Calculations on Ca4Y2Mn3Al9 (P-3m1, #164) with DFT (r2SCAN) yield a formation energy of -0.37 eV/atom.
Calculations on AlZr2Se6 (P1) with r2SCAN+rVV10 yield a formation energy of -1.28 eV/atom.
Calculations on Ca4P2Se (Pnma, #62) with DFT (r2SCAN) yield a formation energy of -1.49 eV/atom.
Calculations on Be5CN2 (R-3m, #166) with DFT (r2SCAN) yield a formation energy of -0.75 eV/atom.
Calculations on SrNd2Cu2O6 (I4/mmm, #139) with DFT (r2SCAN) yield a formation energy of -2.48 eV/atom.
Calculations on PtVSbS6 (P2/m, #10) with HSE06+D3 yield a formation energy of -0.59 eV/atom.
With r2SCANh, we obtain for Y3ThH6 (R-3m) a formation energy of -0.70 eV/atom.
Calculations on V8MoGe (P2/m, #10) with DFT (r2SCAN) yield a formation energy of -0.14 eV/atom.
Calculations on Sc3O4 (P-3m1, #164) with DFT (r2SCAN) yield a formation energy of -3.54 eV/atom.
With DFT (r2SCAN), we obtain for Sc3In (Pm-3m, #221) a formation energy of -0.36 eV/atom.
With r2SCAN+rVV10, we obtain for AuRuF7 (P-1, #2) a formation energy of -1.55 eV/atom.
With hybrid DFT (HSE06), we obtain for V5Re5O24 (C2, #5) a formation energy of -1.94 eV/atom.